{"compound": "AlBNAs", "space_group": "No. 187", "system": "at a pressure of 1.5 GPa", "method": "PET-OMAD-S+D3(BJ) (machine-learned potential)", "volume [Å³/atom]": 14}
{"compound": "Ba3Au2", "space_group": "No. 148", "system": "+1% (0001) biaxial strain", "method": "CHGNet 0.3.0 (machine-learned potential)", "volume [Å³/atom]": 40}